{"formula": "amorphous multicomponent oxide with In, Ga and Zn cations in a mole ratio of 1:3:6", "case": "O atom (bonded to 4 Zn; 3.86 Å from the defect) at an O vacancy holding one H (charge -1; as H on metal; the missing O was bonded to 1 Ga and 3 Zn; nearest metals Zn at 1.5 Å, Ga at 1.7 Å, Zn at 2.0 Å, Zn at 2.3 Å and Ga at 3.4 Å)", "xc": "r2SCAN meta-GGA", "remark": "not checked against measurements; a learned potential made the glass; metals trap two of the electrons, and in HSE06 such forms are almost never as stable as charge +1; without the cell's charged background, about 0.2 eV higher per unit of positive charge; with the core hole its sign may differ", "ΔE_B(O 1s, initial state) with respect to the pristine-film O average [eV]": -0.19, "change in the atom's initial-state O 1s binding energy on introducing the defect [eV]": -0.03}
{"formula": "a-In-Ga-O (cation ratio In:Ga = 1:2)", "case": "O atom (bonded to 3 Ga; to 1 In and 3 Ga without the defect; 3.83 Å from the defect) at interstitial H (charge -1; as a hydroxyl; nearest metals Ga at 2.5 Å, In at 2.7 Å, Ga at 3.1 Å, In at 3.2 Å and Ga at 3.2 Å)", "xc": "r2SCAN meta-GGA", "remark": "not checked against measurements; a learned potential made the glass; the structure isn't a minimum in HSE06; metals trap two of the electrons, and in HSE06 such forms are almost never as stable as charge +1; includes a lasting rearrangement of the glass; without the cell's charged background, about 0.2 eV higher per unit of positive charge; with the core hole its sign may differ", "ΔE_B(O 1s, initial state) with respect to the pristine-film O average [eV]": 0.32, "change in the atom's initial-state O 1s binding energy on introducing the defect [eV]": 0.06}
{"formula": "glassy Ga2O3", "case": "O atom (bonded to 3 Ga; 3.23 Å from the defect) at an O vacancy holding one H (charge -1; as H on metal; the missing O was bonded to 3 Ga; nearest metals Ga at 1.4 Å, Ga at 1.5 Å, Ga at 2.6 Å, Ga at 2.8 Å and Ga at 3.4 Å)", "xc": "r2SCAN meta-GGA", "remark": "not checked against measurements; a learned potential made the glass; the structure isn't a minimum in HSE06; metals trap two of the electrons; without the cell's charged background, about 0.2 eV higher per unit of positive charge; with the core hole its sign may differ", "ΔE_B(O 1s, initial state) with respect to the pristine-film O average [eV]": -0.30, "change in the atom's initial-state O 1s binding energy on introducing the defect [eV]": -0.43}
{"formula": "amorphous multicomponent oxide with In, Ga and Zn cations in a mole ratio of 3:1:1", "case": "O atom (bonded to 3 In; 2.83 Å from the defect) at an O vacancy with one H 2.7 Å away (charge -1; as H on metal; the missing O was bonded to 2 In and 1 Ga; the metals nearest to the vacant site are In at 1.5 Å, Ga at 1.7 Å, In at 2.9 Å, Zn at 3.2 Å and In at 3.3 Å)", "xc": "r2SCAN meta-GGA", "remark": "not checked against measurements; a learned potential made the glass; metals trap two of the electrons, and in HSE06 such forms are almost never as stable as charge +1; includes a lasting rearrangement of the glass; without the cell's charged background, about 0.2 eV higher per unit of positive charge; with the core hole its sign may differ", "ΔE_B(O 1s, initial state) with respect to the pristine-film O average [eV]": -0.31, "change in the atom's initial-state O 1s binding energy on introducing the defect [eV]": -0.12}
{"formula": "low-density a-InGaZnO4 model with ρ = 5.53 g·cm⁻³", "case": "O atom (of a hydroxyl; neighbours Zn at 1.96 Å (which has 5 O), Ga at 2.10 Å (5 O), Zn at 2.40 Å (5 O); H at 0.973 Å; 0.97 Å from the defect) at interstitial H (charge +1; as a hydroxyl; nearest metals Zn at 2.4 Å, Ga at 2.7 Å, Zn at 2.8 Å, Ga at 2.8 Å and Zn at 2.9 Å)", "xc": "r2SCAN meta-GGA", "remark": "not checked against measurements; a learned potential made the glass; without the cell's charged background, about 0.2 eV higher per unit of positive charge; with the core hole its sign may differ", "ΔE_B(O 1s, initial state) with respect to the pristine-film O average [eV]": 0.32, "change in the atom's initial-state O 1s binding energy on introducing the defect [eV]": 1.04}
{"formula": "a-Ga-Zn-O (cation ratio Ga:Zn = 5:1)", "case": "O atom (bonded to 2 Ga and 1 Zn; 3.53 Å from the defect) at interstitial H (charge -1; as a hydroxyl; nearest metals Ga at 2.4 Å, Ga at 2.5 Å, Ga at 2.9 Å, Ga at 3.0 Å and Ga at 3.2 Å)", "xc": "r2SCAN meta-GGA", "remark": "not checked against measurements; a learned potential made the glass; metals trap two of the electrons; includes a lasting rearrangement of the glass; without the cell's charged background, about 0.2 eV higher per unit of positive charge; with the core hole its sign may differ", "ΔE_B(O 1s, initial state) with respect to the pristine-film O average [eV]": -0.15, "change in the atom's initial-state O 1s binding energy on introducing the defect [eV]": 0.07}
{"formula": "amorphous multicomponent oxide with In, Ga and Zn cations in a mole ratio of 2:3:1", "case": "O atom (bonded to 2 Ga and 1 Zn; 3.90 Å from the defect) at an O vacancy with one H 2.0 Å away (charge -1; as H on metal; the missing O was bonded to 1 In and 2 Ga; the metals nearest to the vacant site are In at 1.5 Å, Ga at 2.0 Å, Ga at 2.6 Å, Zn at 3.3 Å and Ga at 3.4 Å)", "xc": "r2SCAN meta-GGA", "remark": "not checked against measurements; a learned potential made the glass; it may ionize in a larger cell; metals trap two of the electrons, and in HSE06 such forms are almost never as stable as charge +1; without the cell's charged background, about 0.2 eV higher per unit of positive charge; with the core hole its sign may differ", "ΔE_B(O 1s, initial state) with respect to the pristine-film O average [eV]": -0.14, "change in the atom's initial-state O 1s binding energy on introducing the defect [eV]": -0.01}
{"formula": "amorphous Ga-Zn oxide (Ga:Zn = 2:1)", "case": "O atom (bonded to 3 Ga; to 3 Ga and 1 Zn without the defect; 3.05 Å from the defect) at an O vacancy holding one H (charge -1; as H on metal; the missing O was bonded to 2 Ga and 1 Zn; nearest metals Ga at 1.7 Å, Zn at 2.0 Å, Ga at 2.5 Å, Zn at 3.0 Å and Ga at 3.1 Å)", "xc": "r2SCAN meta-GGA", "remark": "not checked against measurements; a learned potential made the glass; metals trap two of the electrons; without the cell's charged background, about 0.2 eV higher per unit of positive charge; with the core hole its sign may differ", "ΔE_B(O 1s, initial state) with respect to the pristine-film O average [eV]": -0.04, "change in the atom's initial-state O 1s binding energy on introducing the defect [eV]": -0.29}